Calculated properties

Calculations on an O atom (bonded to 2 In, 1 Ga and 1 Zn; 3.04 Å from the defect) at an O vacancy holding one H (charge -1; as H on metal; the missing O was bonded to 1 In and 3 Ga; nearest metals Ga at 2.0 Å, Ga at 2.2 Å, Ga at 2.5 Å, In at 2.5 Å and In at 2.9 Å) in non-crystalline InGaZnO₄ with r2SCAN meta-GGA (remark: such values missed their lab check; a learned potential made the glass; metals trap two of the electrons, and in HSE06 such forms are almost never as stable as charge +1) yield a NQCC C_Q for ¹⁷O of 3.63 MHz and an EFG tensor asymmetry of 0.76.